Computed values

r²SCAN predicts that the (112̄0) surface plane of GaVO₂ (R3̄m) (4.1 Å film) has a WF of 3.7 eV.

OFR2 predicts that the (001) surface plane of PdNb₈ (Fmmm) (20.6 Å film) has a WF of 4.5 eV.

r²SCAN gives the (001) surface of Y2NiSi2 (C2/m) (8.8 Å film) a WF of 3.0 eV.

N12 gives the (101̄0) surface plane of AlAuNiZr (P3̄m1) (7.4 Å film) a WF of 3.7 eV.

HSE06 predicts that the (101) surface of ScV2Ga4 (I4/mmm) (8.0 Å film) has a WF of 4.7 eV.

r²SCAN+SOC gives the (110) surface of In8Se (I4/mmm) (16.0 Å film) a WF of 3.7 eV.

HSEsol predicts that the (112̄0) surface plane of C40 tantalum disilicide (3.2 Å film) has a WF of 4.5 eV. When TaSi2 (P6222) is measured, the work function is 4.71 eV (298 K).

HSE06 predicts that the (010) surface plane of CuY₂Mg₂ (Ibam) (13.5 Å film) has a WF of 2.9 eV.

HSE06 predicts that a (110) thin film of GaIr₂W (about 10 Å thick, with Al for the outermost Ga) has a WF of 4.8 eV.

r²SCAN predicts that the (100) surface of Sc5AsSe5 (C2/m) (11.4 Å film) has a WF of 3.7 eV.

BEEF-vdW predicts that the (100) surface plane of In₃Hf₂Mg (Cmmm) (8.3 Å film) has a WF of 4.2 eV.

HISS predicts that the (001) surface plane of Mo₆Nb₅Ti (Immm) (13.5 Å film) has a WF of 4.7 eV.

PBEsol predicts that the (110) surface plane of AlCu₂Pt (F4̄3m) (4.2 Å film) has a WF of 4.8 eV.

HSE12 gives the (110) surface plane of ZnIr₄Nb₃ (P4/mmm) (6.1 Å film) a WF of 4.7 eV.

PBEsol gives the (100) surface plane of PdY₂Ge₂ (P4/mbm) (6.8 Å film) a WF of 3.5 eV.

HSE12 predicts that the (101̄0) surface plane of SnIrLu (P6̄2m) (19.3 Å film) has a WF of 3.8 eV.